Simulation summary

Calculations on Zn_Al in ordered In0.75Al0.25P in R3m (1 out of 4) with LDA (remark: doubtful: it includes the strain energy of another functional's geometry) yield a substitution energy E_sub of 1.3 eV.
With r²SCAN, we obtain for Ni2GeO4 in Fd-3m a maximum spin magnetic moment on a single atom of 1.653 Bohr magnetons. Experiment gives it an ordered moment of 2.2 μB (cubic, for Ni, 4.2 K).